Calculated properties

Compound	Space group	Method	Enthalpy of formation [eV/atom]
Sr2BeTiO5	Imma, no. 74	r2SCAN	-3.21
NaCa3GaSb2Te2	P21/c, no. 14	r2SCAN	-1.21
HgZn2O3	Fdd2	r2SCAN	-1.14
MnW18S35	P3m1, no. 156	r2SCAN+rVV10	-0.86
NaTb2Mg2Zr4B10	P-3m1, no. 164	r2SCAN+rVV10	-0.77
MgFe5V6O24	P-1, no. 2	r2SCAN+U	-2.10
Sr4AgScTe2O12	P-1	r2SCAN	-2.38
RhIrB2	Pmma, no. 51	r2SCAN	-0.29